Formula; Symmetry; System; Functional; Remark; Result
gaseous Hf(OiPr)3; -; name: triisopropoxohafnium; ωB97X-D3(BJ); -; zero point energy (ZPE) 8.019 eV
product complex of the gas-phase reaction RuCp2 + Si(CH3)(OSiH3)3 → Ru(CH3)Cp + Si(OSiH3)3(cyclo[CHCHCHCHCH]); -; "singlet; second reactant: a molecular model of a methyl; surface modeled: a low-k organosilicate"; r2SCAN-D4//ωB97X-D3(BJ); not checked against measurements; H_rel (298 K, separated reactants as zero) 184.0 kJ mol⁻¹
clean Si(001)-2×1 with +3.0% in-plane biaxial strain; -; "reaction Si2H6(g) → SiH3* + SiH3* (dissociative adsorption; the two halves go to facing atoms of two dimer rows) at whichever two nearby dimer atoms give the lowest path (bare Si and bare Si), surface cell area 2.51 nm²"; transition-state theory on HSE06-D3(BJ)//r2SCAN+rVV10; "r2SCAN+rVV10 missed its lab check on barriers; a bare dimer is flat rather than buckled in some state; a barrierless path may exist; a spin crossing wasn't calculated; its electronic state is in doubt; on this stretched face a flat dimer may be lower"; "log10 of the surface reaction rate constant in s⁻¹, starting from the adsorbed state, at 800 °C 10.0; log10 of the surface reaction rate constant in s⁻¹, starting from the adsorbed state, at 1000 °C 10.4"
Ru(10-11) with adsorbed RuO4; -; -; rev-vdW-DF2; some starts fell apart, so it may be short-lived; "nearest-neighbour distance from adsorbate Ru to surface Ru 2.62 Å; closest O(ads)–Ru(surf) contact 1.87 Å; longest Ru–O bond in the adsorbed species 2.35 Å"
Al0.75Sc0.25N (wurtzite), Y content 8.33% of cation sites; -; (0001) epitaxial film, -1% biaxial strain, alloy modeled by one Al32Sc12Y4N48 SQS, polarization reversal of 48 formula units along the lowest path found without constraints; r2SCAN+rVV10; not checked against measurements; ΔEsw (switching barrier) 66.3 meV per formula unit
gas-phase reaction BiH3 → BiH2 + H; -; -; PBE0-D3(BJ); -; "Bi-H bond distance to the departing ligand in the reactant complex 1.785 Å; total Wiberg-Mayer bond index to the leaving ligand 0.99; compliance-based force constant of the bond that breaks 199 N/m; Bader charge of the leaving ligand in the reactant -0.28 e; electronic bond dissociation energy without fragment relaxation 261 kJ mol⁻¹"
amorphous Si3N4 with 4.3 NH2 and 4.3 NH per nm²; -; reaction N-H* + SiH3Me → N-SiH2Me* + H2 (SiH3Me = methylsilane), 1.16 nm² cell; ωB97M-V//r2SCAN+rVV10; "not checked against measurements; its edge-sharing tetrahedra may be unusually reactive; one patch of a glass that a learned potential made; the slab has a lower form"; "reaction energy from the separated reactants to the adsorbed products -0.87 eV; reaction energy to the fully separated products, referenced to the separated reactants -0.77 eV; energy required to desorb the gaseous product 0.10 eV"
asymmetric (5 1 2)/(1 -1 -10) GB with 80° misorientation in Os2Al3-type Ru2Al3; -; -; r2SCAN + Landauer transport; "this method missed its lab check on pure metals' clean boundaries; a form of nearly equal energy has another resistance"; "RA product 3.44 fΩ m²; mean electron reflection probability for incidence from the (5 1 2) grain 64.5 %; mean electron reflection probability for incidence from the (1 -1 -10) grain 55.3 %; Landauer–Büttiker conductance per unit area 0.1743 ×10¹⁵ S/m²"
graphite(0001); -; one impact of a neutral 5 eV Ar atom, incident at 60° from the normal, on a line that passes 1.42 Å from C at the top and 1.17 Å from C at the top, slab at 0 K, depths below the host's highest atom, negative above it; r2SCAN molecular dynamics; "the total energy wasn't well conserved; one trajectory, not a mean"; "lattice kinetic energy of the slab at time 72.8 fs 0.49 eV; lattice kinetic energy of the slab at time 88.4 fs 0.53 eV; lattice kinetic energy of the slab at time 104 fs 0.54 eV; lattice kinetic energy of the slab at time 119.6 fs 0.52 eV; lattice kinetic energy of the slab at time 150.7 fs 0.51 eV; lattice kinetic energy of the slab at time 166.3 fs 0.55 eV"
phenol adsorbed on bare C54-TiSi2(001); -; molecularly adsorbed at 0.64 per nm²; rev-vdW-DF2; "the thin slab distorts; the surface is metastable, as it has a lower form"; shortest bond length between an O atom of the adsorbate and an Ti atom of the surface 2.21 Å
the gas-phase reaction Pb(OEt)4 → Pb(OEt)3 + OEt; -; -; a collision-limit estimate on ωB97M(2)//PBE0-D3(BJ); not checked against measurements; "upper limit of log10 k∞ (k∞ in s⁻¹) at 200 °C -1.5; upper limit of log10 k∞ (k∞ in s⁻¹) at 300 °C 2.4; upper limit of log10 k∞ (k∞ in s⁻¹) at 400 °C 5.2"
CaTiO3 perovskite; -; (001) film, +1% epitaxial strain, P1 structure; HSE06 on r2SCAN+rVV10 geometries; not checked against measurements; calculated energy gap 4.07 eV
GaN (wurtzite), Gd content 16.7% of cation sites; -; (0001) epitaxial film, +2% biaxial strain, alloy modeled by one Ga40Gd8N48 SQS, polarization reversal of 48 formula units along the lowest path found without constraints; PBEsol; not checked against measurements; ΔEsw (switching barrier) 76.4 meV per formula unit
Al(N(CH3)2)2 adsorbed on Al-terminated γ-TiAl(110); -; -; r2SCAN+rVV10//rev-vdW-DF2; "the same calculation in rev-vdW-DF2 missed its lab check; the slab's lower magnetic state isn't used"; E_f (vs. Al(s), CH4(g), NH3(g), H2(g)) 1.35 eV
Br/Pt(111) with 11.2 Br atoms nm⁻² adsorbed on the originally clean surface; -; surface unit cell of 0.80 nm²; r2SCAN+rVV10; "a rebuilt layer, which a real surface needn't reach; from a provisional projection; r2SCAN+rVV10's magnetism here may be an artefact"; "initial mean ICOHP of intact Pt–Pt backbonds, surface Pt later bonded to 1 added Br -1.08 eV; mean ICOHP of the intact Pt–Pt back bonds after modification, for surface Pt bonded to 1 added Br -1.05 eV"
Cu(111) (clean surface); -; "reaction HfCl4 → HfCl3* + Cl* at a full inhibitor layer of ethanol (bound by EtOH → C2H5O* + ½ H2; 4.7 per nm²), less one molecule per cell,, A = 1.48 nm², P = 10 Pa"; transition-state theory on r2SCAN+rVV10; "not checked against measurements; includes a rearrangement of the surface; the inhibitors move aside, over an unknown barrier; with estimated vibrations"; "activation energy for reaction out of the adsorbed state from the Arrhenius equation at 250 °C 0.46 eV; log₁₀ of the Arrhenius prefactor for the surface reaction starting from the adsorbed state, in s⁻¹, at 250 °C 13.1; base-10 logarithm of the unimolecular rate constant from the adsorbed state in s⁻¹ at 250 °C 8.7; log10 of forward reaction events per site per second at 250 °C, disregarding the reverse reaction 4.1"
reaction RuO(OH)* → RuO2* + H* on Ru/Si-terminated CsCl-type RuSi(110); -; -; r2SCAN+rVV10//rev-vdW-DF2; "this method puts whole depositions too far uphill; the surface itself rearranges"; ΔE_rxn (species adsorbed separately) -0.05 eV
amorphous SiO2 with 4.1 Si-CH3 groups/nm²; -; "surface O atom (bonded to 2 Si, and to Al of the adsorbate; 1.5 Å below the adsorbate-free surface's top heavy atom) beside intact adsorbed AlCl3, surface coverage 0.69 nm⁻²"; HSE06 ΔSCF on r2SCAN+rVV10 geometries; "its lab check passed, but had no case like this; one small patch, and a learned potential made the glass"; "O 1s XPS binding energy referred to the vacuum level of the surface before adsorption and calibrated to a single measured peak 538.44 eV; O 1s CLS relative to the substrate component 1.16 eV"
single Cd adatom on a free-standing h-BN monolayer containing a single N vacancy; -; -; rev-vdW-DF2 on r2SCAN+rVV10 geometries; not checked against measurements; "permeation barrier through the sheet from the upper side, relative to the adsorption site where the atom lands 4.96 eV; bottom-to-top penetration barrier (Eb) from the as-landed adsorbed state 4.95 eV"
WSi2; I4/mmm; (100) surface, C11b structure, 16.1 Å slab, relaxed in the 1×1 cell, cut between atomic planes 1.61 Å apart, with W and Si outermost on both sides, for the W atom 0.48 Å below the outermost atom; r2SCAN; -; "outward displacement from the ideal bulk position -0.14 Å; lateral atomic relaxation from the bulk-truncated position 0.02 Å; Bader charge 0.18 e; minimum W-Si distance 2.514 Å"
bare GaAs(110); -; "O atom (in ClMoO2; bonded to Mo, and to Ga of the surface; one of 2 alike) of the adsorbed product of the step MoO2Cl2 → MoO2Cl* + Cl*, coverage 0.74 per nm²"; r2SCAN ΔSCF on r2SCAN+rVV10 geometries; "its lab check passed, but had no case like this; the product may have lower forms; less sure, as electrons probably drifted into a level that the hole pulls down"; O 1s XPS binding energy referred to the vacuum level of the surface before adsorption and calibrated to a single measured peak 536.06 eV
amorphous In-Ga-Zn oxide (In:Ga:Zn = 10:1:1); -; O atom (neighbours In at 2.11 Å (which has 5 O), In at 2.19 Å (6 O), In at 2.24 Å (5 O), In at 2.33 Å (6 O)), defect-free, quenched sample 1; HSE06 ΔSCF on r2SCAN geometries; "not checked against measurements; a learned potential made the glass"; ΔEB(O 1s) with respect to the pristine-film O average 0.02 eV
amorphous In-Ga-Zn oxide (In:Ga:Zn = 3:1:1); -; "O atom (bonded to 3 In and 1 Zn; 3.89 Å from the defect) at interstitial H (charge +1; as a hydroxyl; nearest metals In at 2.6 Å, In at 2.7 Å, In at 2.8 Å, Ga at 2.8 Å and In at 3.0 Å)"; HSE06 on r2SCAN geometries; "such values missed their lab check; a learned potential made the glass"; electric quadrupole coupling constant C_Q of the O-17 nucleus 2.30 MHz
free-standing (110) slab of monoclinic (P21/c) Hf0.5Zr0.5O2 with 8 cation layers; -; Hf planes alternating with Zr planes, H2O coverage: 4 per 38 Å² cell on each face; r2SCAN+rVV10; this method missed its lab check; "surface energy per unit area (mean of both faces, relative to the crystal and free H2O at 0 K) -0.65 J/m2; reaction energy per H2O taken up by the bare film (negative if exothermic) -1.461 eV"
gaseous tetraethoxygermane (Ge(OEt)4); -; "C atom (bonded to 2 H, O and C; one of 4 alike), isolated gas-phase molecule"; r2SCAN ΔSCF on r2SCAN+rVV10 geometries; -; "vacuum-referenced C 1s core-level binding energy calibrated against one experimental peak 291.91 eV; ΔBE(C 1s) vs. gas-phase CH4 (reference C bonded to 4 H) 1.07 eV; initial-state contribution to the C 1s core-level shift relative to C bonded to 4 H in gas-phase CH4 1.85 eV; final-state relaxation contribution to the C 1s chemical shift from carbon bonded to 4 hydrogen atoms in the free CH4 molecule -0.78 eV"
amorphous organosilicate dielectric (SiCOH) containing one -CH3 group per silicon atom (simulated as Si22C22O33H66); -; one He atom, closest guest–host pair He···H at 2.23 Å, in one cell's bottleneck centred 1.73 Å from the nearest atom of the glass without the guest; r2SCAN on r2SCAN+rVV10 geometries; "not checked against measurements; the glass is a bond-switching model"; "permeation barrier (highest point on the lowest-barrier path through the glass, relative to the free gas) 0.11 eV; migration barrier from the lowest-energy site to the highest saddle point on the most favorable path through the glass 0.10 eV"
NiPdTe; Pnma; r²SCAN geometry, b < c < a setting; r2SCAN with spin–orbit coupling; -; average carrier speed at the Fermi level 4.35 ×10⁵ m/s
EtCp adsorbed on Ni-terminated δ-Ni2Si(100) (axes b < a < c); -; -; r2SCAN+rVV10//rev-vdW-DF2; the same calculation in rev-vdW-DF2 missed its lab check; formation energy relative to CH4(g) and H2(g) 6.09 eV
amorphous In-Zn oxide (In:Zn = 5:1); -; "In atom (neighbours O at 2.11, 2.13, 2.14, 2.19 and 2.24 Å; H at 1.92 Å; nearest metal In at 3.07 Å; 1.92 Å from the defect) at interstitial H (charge -1; as H on metal; nearest metals In at 1.9 Å, In at 1.9 Å, In at 2.1 Å, In at 3.0 Å and In at 3.2 Å)"; LAK on r2SCAN geometries; "such values missed their lab check, which had only other elements; a learned potential made the glass; usually not the lowest form at this charge"; "¹¹⁵In NMR quadrupolar coupling parameter C_Q 125 MHz; quadrupolar asymmetry 0.55"
gaseous In(allyl); -; name: (allyl)indium; binary-encounter-Bethe (BEB) theory on Hartree-Fock orbitals with an ωB97M-V threshold; "not checked against measurements; a structure keeps a stray imaginary mode"; "⟨σ_ion v⟩ for Maxwellian electrons at kT_e = 2 eV 1.2e-15 m³/s; ⟨σ_ion v⟩ for Maxwellian electrons at kT_e = 3 eV 6.2e-15 m³/s; ⟨σ_ion v⟩ for Maxwellian electrons at kT_e = 5 eV 2.7e-14 m³/s; ⟨σ_ion v⟩ for Maxwellian electrons at kT_e = 10 eV 1.1e-13 m³/s"
the gas-phase dissociative ionization e⁻ + SiH3Et → SiH2Et + H⁺ + 2 e⁻; -; -; B2GP-PLYP-D3(BJ)//ωB97X-D3(BJ); not checked against measurements; 0 K thermochemical limit for the reaction 17.42 eV
clean Ge(111)-2x2, adatom model; -; "reaction Si2H6(g) → SiH3* + SiH3* (dissociative adsorption; SiH3 goes to the Ge adatom and SiH3 to the Ge rest atom) at an adatom and the nearest rest atom (bare Ge and bare Ge), surface cell area 1.66 nm²"; r2SCAN+rVV10; -; "ΔE_ZPE of the intrinsic activation barrier (adsorbed state → TS) -0.03 eV; zero-point vibrational contribution to the energy of the activated complex, relative to the separated reactants -0.02 eV; change in the pre-reaction adsorption energy on including ZPE 0.01 eV; ZPE(product) − ZPE(separated reactants) 0.03 eV"